According to a calculation of effective masses (r²SCAN on HSE06's structure, without spin-orbit coupling), NaNbO2 (P63/mmc) has a hole mass in the lightest direction of 0.58 mₑ, a hole mass in the heaviest direction of 1.34 mₑ, a density-of-states mass of the holes of 0.74 mₑ, a holes' distance to the next band at their edge of 0.50 eV and a holes' least distance to the next band, among the states near their edge of 0.26 eV.
According to a calculation of effective masses (r²SCAN on HSE06's structure, without spin-orbit coupling), CdCN2 (R-3m, no. 166) has a hole mass in the lightest direction of 0.54 mₑ, a hole mass in the heaviest direction of 1.18 mₑ, a holes' distance to the next band at their edge of 2.63 eV, a least vertical distance from the electrons' band to the next, near its edge, in r2SCAN of 3.71 eV and a holes' least distance to the next band, among the states near their edge of 0.00 eV.